{"compound": "K2Ir3Ge3", "space_group": "Cmcm", "system": "(010) surface", "method": "r2SCAN", "work function Φ [eV]": 2.01}
{"compound": "Sr2P7Br", "space_group": "P213", "method": "r2SCAN", "ε∞ (r2SCAN)": 6.13}
{"compound": "Cd(OH)F", "space_group": "Pnma", "method": "HSE06", "theoretical bandgap energy [eV]": 3.75}
{"compound": "GdCuHg16Be2Se20", "space_group": "P-4", "system": "(110) surface", "method": "r²SCAN+rVV10", "specific surface energy [J m⁻²]": 0.41}
{"compound": "NbFe10Co18Ni4Cu2Ga13", "space_group": "Pm", "system": "(001) surface", "method": "r2SCAN", "remark": "on the NbNi2Cu2Ga3 side of (001), N next to Cu and Nb, H to Cu, Nb and Ni", "energy of dissociatively adsorbed NH3 with adjacent fragments, using the r²SCAN functional [eV]": -1.38}
{"compound": "RbBaBiTeO6", "space_group": "F-43m", "method": "G0W0 with spin-orbit coupling", "theoretical bandgap energy [eV]": 2.76}
{"compound": "TaIrB", "space_group": "Pnma", "system": "(210) surface", "method": "r2SCAN", "specific surface energy [J m⁻²]": 2.45}
{"compound": "HfZrPd", "space_group": "P4/nmm", "method": "PBEsol", "compression modulus [GPa]": 133}
{"compound": "Mg2SnTe3", "space_group": "P63/mmc", "method": "HSE06 with spin-orbit coupling", "theoretical bandgap energy [eV]": 0.44}
{"compound": "Y2Bi4O8Te", "space_group": "Cmmm", "method": "r²SCAN+rVV10", "volume per atom [Å³ per atom]": 18.5}
{"compound": "YAlGeO5", "space_group": "Pbam", "method": "r2SCAN", "modulus of elasticity in shear [GPa]": 107, "Young's modulus (Y) [GPa]": 273}
{"compound": "CrMoO4", "space_group": "P-421m", "method": "r²SCAN+U", "modulus of elasticity in shear [GPa]": 116, "Young's modulus (Y) [GPa]": 298}